Simulation summary

Cr at the Σ5 (310)[001] symmetric tilt grain boundary in fcc Cu, one solute atom per 0.81 nm² / RPBE (remark: only its sign in r2SCAN was checked against measurements) / ΔW_sep per solute atom (Rice-Wang), solute at the most stable site of either fracture surface, negative for embrittlement: 0.59 eV
monoclinic HfO2, substitutional S on the O site next to substitutional Y on the Hf site, charge 0, spin 1/2, on the O site with 3 Hf at a mean 2.08 Å, about C1 symmetry, nucleus: O with 3 Hf at 2.11 to 2.24 Å and 1 Y at 2.32 Å, 2.92 Å from the atom with the most spin / HSE (remark: this charge is never the stable one) / principal component of A(¹⁷O) with the smallest absolute value: -7.27 MHz / principal component of A(¹⁷O) with the second-largest magnitude: -7.31 MHz / ¹⁷O HFC principal value Aii (greatest in magnitude): -24.4 MHz / core contribution to the ¹⁷O Fermi contact term: 4.59 MHz
SnS2 under SnSSe (Se-Sn-S from the bottom), AbC CaB-stacked bilayer, sites lettered from the bottom, anions in capitals, strained to a common lattice / rev-vdW-DF2 (remark: not checked against measurements; sensitive to the choice of valence shells) / stacking energy relative to AbC AbC: 84.68 meV per unit cell / interlayer distance between facing atomic planes: 3.724 Å
SiH3CH3 adsorbed on the Si-terminated Mo3Si(110) surface pre-covered by 5.9 I nm⁻², 1.35 nm² cell / rev-vdW-DF2 / r(C–H) within the adsorbate: 1.10 Å / r(C–Si) within the adsorbate: 1.88 Å / longest Si-H bond length in the adsorbate: 1.50 Å
F-terminated amorphous Al2O3 (7.2 F nm⁻²), surface Al atom (bonded to 4 O and F, and to O of the adsorbate; 1.8 Å below the adsorbate-free surface's top heavy atom) beside intact adsorbed H2O2, coverage 0.90 per nm² / PBEsol ΔSCF on r2SCAN+rVV10 geometries (remark: its lab check passed, but had no case like this; one small patch, and a learned potential made the glass; the surface is metastable, as it has a lower form; a bond of the surface opens) / aluminum 2p3/2 core-electron binding energy shift (ΔCEBE) from the same level in the substrate: 0.64 eV
GaN(0001) with an overlayer of Al2O3, interstitial H (charge -1; 0.1 Å into the amorphous Al2O3 from the interface at the Ga face (0001) of GaN; nearest its centre are H at 0.0 Å, Ga at 1.8 Å and Ga at 2.0 Å) in a stack / PBEsol on HSE06 geometries (remark: atoms' shifts narrowly missed their lab check; one small model of the interface; the glass has partly ordered) / defect-induced chemical shift of the nitrogen 1s binding energy (initial state, one atom, higher-valued of 2 environments at 2.5 Å from the defect centre): -0.73 eV / change in initial-state O 1s binding energy caused by the defect at one atom 2.5 Å from its centre: -0.51 eV / change in initial-state N 1s binding energy caused by the defect at one atom 2.6 Å from its centre: -0.58 eV / change in initial-state O 1s binding energy caused by the defect at one atom 3.1 Å from its centre: -0.28 eV / defect-induced chemical shift of the aluminum 2p binding energy (initial state, one atom, lower-valued of 2 environments at 3.3 Å from the defect centre): -0.46 eV / defect-induced chemical shift of the aluminum 2p binding energy (initial state, one atom, higher-valued of 2 environments at 3.3 Å from the defect centre): -0.32 eV
ordered Hf0.5Zr0.5O2 in Pc, substitutional S on the O site, on the O site with 2 Hf + 1 Zr neighbours at a mean 2.11 Å, net spin 1 μB at charge +3 and 0 μB at charge +2, in a metastable form at charge +2 / HISS (remark: one charge is never the lowest (negative U); such values missed their lab check) / PL FWHM (0 K, electron capture, initial charge +3): 0.69 eV
reaction Ru(chd)(CO)3* → Ru(chd)(CO)2* + CO* on Ru(10-15) precovered with 5.9 NH per nm², 1.69 nm² cell, chd: 1,3-cyclohexadiene / r2SCAN+rVV10//rev-vdW-DF2 (remark: the same calculation in rev-vdW-DF2 missed its lab check on clean surfaces' barriers; the layer rearranges into a higher form than its reference, and a lower one may exist; the search may have missed a lower arrangement of the layer) / apparent activation energy relative to the gas-phase reactant: -3.02 eV
perovskite SrTiO3 with 1 Bi for Sr and 1 Na for Sr in 8 formula units, lowest arrangement found, stress-free, space group P1, pseudocubic axes a ≤ b ≤ c, single domain at 0 K and fixed strain / r2SCAN+rVV10 with PBEsol's Born charges and ε∞ (remark: this method missed its lab check; functionals give different space groups; the cell is polar, so this may be a frozen ferroelectric's response; its force constants are noisier than usual; omits the quantum motion that keeps real SrTiO3 non-polar) / induced polarization ΔP at E = 1 MV/cm in the more polarizable sense of b: 25.78 μC/cm2 / energy storage density at 1 MV/cm along b, in the softer direction: 6.95 J/cm³
diamond cubic Si in Fd-3m, substitutional Se atom next to a substitutional Zn atom, charge +1, spin 1/2, about Cs symmetry, nucleus: Si with 4 Si at 2.36 to 2.37 Å, 3.82 Å from the atom with the most spin, mean of 2 alike / HSE (remark: probably depends on the cell's size; the isotropic part lacks core polarization) / smallest-magnitude principal value of the ²⁹Si hyperfine tensor: -3.42 MHz / intermediate-magnitude principal value of the ²⁹Si hyperfine tensor: -3.97 MHz / largest-magnitude principal component of A(²⁹Si): -17.1 MHz
clean Pt(111), ordered monolayer of the carboxylic acid C3H6O2 (R-COOH → RCOO* + ½ H2, R = ethyl), 4.28 molecules per nm², 2 per cell / rev-vdW-DF2 / avg. no. of bonds to substrate: 2 per molecule / mean molecule–substrate oxygen–platinum bond distance: 2.12 Å
Si on Al's site near the interface of amorphous Al2O3 on amorphous SiO2, 4.9 Å into the amorphous Al2O3 from interface 2, at a site bonded to 5 O / TASK (remark: one site in one model; shallow levels aren't counted; includes a wider rearrangement of the stack) / stable defect charge at EF − EV = 0, with EV that of a-Al2O3: 1 e / stable charge state at the CBM of amorphous Al2O3: -1 e
zinc-blende-type AlN alloyed with Be and Si at cation fractions of 4.17% and 4.17%, respectively, stress-free, one quasi-random Al44Be2Si2N48 cell / HSE06 on r2SCAN+rVV10 geometries (remark: not checked against measurements) / energy relative to the wurtzite phase: 55.9 meV per formula unit
wurtzite AlN in P63mc, W on Al's site, net spin 1 μB at charge +2 and 2 μB at charge +1 / r²SCAN (remark: such values missed their lab check) / PL FWHM (0 K, electron capture, initial charge +2): 0.52 eV / photoluminescence linewidth at 0 K for recombination of a valence-band hole with the defect in charge state +1: 0.51 eV
amorphous In-Ga-Zn oxide (In:Ga:Zn = 1:4:1), O atom (bonded to 3 Ga; 3.64 Å from the defect) at an O vacancy (charge +2; the missing O was bonded to 1 In, 2 Ga and 1 Zn; nearest metals Ga at 1.9 Å, Zn at 2.2 Å, In at 2.3 Å, Ga at 2.4 Å and Ga at 3.5 Å) / LAK on r2SCAN geometries (remark: such values missed their lab check; a learned potential made the glass; includes a lasting rearrangement of the glass) / C_Q(¹⁷O): 4.66 MHz
monoclinic Ga2O3 in C2/m, decohesion between adjacent (010) planes, β-gallia-type structure, axes b < c < a, β = 104°, a cut that shares one atomic plane's atoms between the two sides, with Ga and O outermost on both sides / PBEsol on rescaled r2SCAN geometries (remark: not checked against measurements; a lower structure may be missing; may depend on the slab's thickness; the clean faces are a reconstruction, which may need heat to form) / work of cleavage into two relaxed (1×1) surfaces: 2.87 J/m2
Al(CH3)F adsorbed on the mixed aluminum/rhodium-terminated (110) face of RhAl already covered with 6.9 Al(CH3) species per square nanometer, 1.01 nm² cell / rev-vdW-DF2 (remark: the layer rearranges into a higher form than its reference, and a lower one may exist; an adsorbed state may be short-lived) / net charge of the adsorbed species by Bader analysis: 0.39 e / adsorption-induced work function change: 0.27 eV / highest unscaled harmonic adsorbate frequency ω_max: 3051 cm^-1
amorphous In2O3, In atom (bonded to 6 O; 3.44 Å from the defect) at an O vacancy holding one H (charge +1; as H on metal; the missing O was bonded to 4 In; nearest metals In at 2.0 Å, In at 2.4 Å, In at 2.5 Å, In at 2.6 Å and In at 3.4 Å) / r²SCAN (remark: such values missed their lab check, which had only other elements; a learned potential made the glass) / C_Q (e²qQ/h) of ¹¹⁵In: 137 MHz / EFG asymmetry parameter η: 0.69
ZrSSe on SnS2 with the S plane at the interface (S-Zr-Se upward), sliding from AbC AcB to AbC BaC stacking, sites lettered from the bottom, anions in capitals, strained to a common lattice / r2SCAN+rVV10 (remark: not checked against measurements) / in-plane lattice parameter a: 3.692 Å / SnS2 layer biaxial strain: 1.02 % / in-plane strain of the ZrSSe layer (S-Zr-Se from the bottom), biaxial: -1.09 % / magnitude of the vacuum-level difference across a freestanding ZrSSe layer on this lattice: 0.051 V / Δ(V_vac,top − V_vac,bottom): -37.4 mV / switchable P_2D (half the absolute change in vertical dipole per area): 0.166 pC/m
wurtzite BeO, substitutional Ga on the Be site, charge -1 / HSE / smallest eigenvalue of the on-site force-constant matrix of Ga: 12.3 eV/Å² / on-site force constant of Ga along the intermediate principal axis: 12.3 eV/Å² / on-site force constant of Ga along the stiffest direction: 14.7 eV/Å²
AbbA BcA stacking of SnSSe (Se-Sn-S, bottom to top) on GaSe, sites lettered from the bottom, anions in capitals, strained to a common lattice / HSE06 on r2SCAN+rVV10 geometries (remark: not checked against measurements) / calculated band gap: 1.37 eV
zinc-blende GaAs in F-43m, N on As's site next to a vacancy of As, charge +3, Cs symmetry / PBEsol at r2SCAN's lattice / minimum N-Ga bond distance at the defect in the 64-site cell with one k-point: 1.965 Å
A-La2O3, substitutional Y on the La site, charge -1, spin 1/2, about Cs symmetry, nucleus: La with 7 O at 2.37 to 2.86 Å, with the most spin / r2SCAN on HSE06 geometries (remark: the defect's images may have set the spin's place) / site spin magnetisation (Voronoi-cell integration): 0.087 electrons
reaction TiCpCl3* → TiCl3* + (Cp)* on Al-terminated γ-TiAl(110) precovered with 19.0 Ti per nm², 1.37 nm² cell / optB88-vdW//rev-vdW-DF2 (remark: the same calculation in rev-vdW-DF2 missed its lab check on clean surfaces' barriers; the surface itself rearranges; the layer rearranges into a lower form than its reference; an adsorbed state may be short-lived; it may split as it lands; the barrier may be far too high, as the path may not begin at the reactant's lowest pose; the path may rise further; only an estimate, as no saddle converged) / activation energy (Ea) relative to the adsorbed reactant state: 0.75 eV